First-principles data

formula & space group & functional & ΔE_mix vs. Pm-3m Pt3Al and Pm-3m Pd3Al [meV atom⁻¹] \\
\hline
tetragonal AlPt2Pd & #123 & RPA@r2SCAN & -2.993 \\